| formula | symmetry | theory | result |
|---|---|---|---|
| ZnBiBaF7 | P21/c | r²SCAN+rVV10 | density 6.31 g/cm^3; formation energy with respect to competing phases 36 meV atom⁻¹; E_coh per atom 4.39 eV/atom |
| InCoHf2 | C2/m | DFT-r2SCAN | net magnetization 0.00 μB/atom |